Computed values

BiCsO3 [P63/mmc] by a learned potential, on slabs that it relaxed and DFT didn't => area-weighted surface energy of the Wulff shape (MLIP-relaxed slabs, no DFT relaxation) 0.27 J m-2, area fraction of the dominant facet family in the Wulff shape (MLIP-relaxed slabs, no DFT relaxation) 62 %, flatness of the equilibrium crystal shape from slabs relaxed with a machine-learning potential rather than DFT 1, equilibrium morphology elongation (slabs optimised with an ML potential, not with DFT) 3.04, ECS sphericity from MLFF-relaxed slabs without DFT relaxation 0.79
thortveitite-type Mg2As2O7 [C2/m] by G0W0 with spin-orbit coupling => theoretical band gap Eg 6.91 eV
orthorhombic CeO3Sr by DFT (PBEsol) => mean atomic volume 15.6 Å3/atom
GeNi4Y(11-21) [P-6m2] by r2SCAN meta-GGA (remark: on (11−21), N next to Ni and Y, H to Ni) => dissociation barrier of adsorbed NH3 (r2SCAN) 0.71 eV, ETS(NH3 dissociation, r²SCAN) -0.48 eV
Bi2Se9Sr9Y2 [C2/m] by HSE06 hybrid DFT => theoretical band gap Eg 1.62 eV
CeNi3 [Pmma], (011) surface, no spin by r2SCAN+rVV10 => specific surface energy 1.85 J m-2
C4TaZr3 [Pm-3m] by DFT-LDA => net magnetization 0.00 Bohr magnetons per atom
CuSi17As3 [Pm] by r2SCAN meta-GGA => theoretical band gap Eg 0.00 eV
Y2Zr2O6ClF [R-3m], (01-12) surface by r2SCAN+rVV10 => specific surface energy 0.94 J m-2
Ba2Ca3O9 [C2] by r2SCAN meta-GGA => mean atomic volume 14.5 Å3/atom
In2O11Ta4 [R-3c] by r2SCAN meta-GGA => enthalpy of formation -2.69 eV per atom
C9CsGaTe2 [Fmmm] by DFT-LDA => crystal density 3.98 g/cc, E_hull (compound itself excluded from the hull) 41 meV per atom, DOS at EF 0.04 per eV per atom
Mg3GeS4 [Pm-3m] by r2SCAN+rVV10 => net magnetization 0.00 Bohr magnetons per atom
ordered Ga0.4Al0.6Sb [Imm2] by r2SCAN+rVV10 => bulk elastic modulus 57 GPa
NO2Ti6 [P-31m] by r2SCAN meta-GGA => shear modulus 102 GPa, elastic modulus (E) 263 GPa
O4SbTa [P21/c] by HSE06 hybrid DFT => net magnetization 0.00 Bohr magnetons per atom